Calculated properties

Crystal; Functional; Remark; Minimum activation energy for surface diffusion by hopping [eV]; Exchange diffusion barrier with a surface atom [eV]
individual Nb atom on the (100) surface of Cu; RPBE; the same calculation in r2SCAN+rVV10 missed its lab check on barriers; 0.527; 0.549